Computed values

Task: estimate the r2SCAN meta-GGA result for Nb₅Cu in Cmmm.
Answer: number of electrons in occupied 4d states per Nb atom 4.3, occupied Nb 4d band center relative to the Fermi level -1.85 eV, number of electrons in occupied 3d states per Cu atom 9.6 and occupied Cu 3d band center relative to the Fermi level -3.32 eV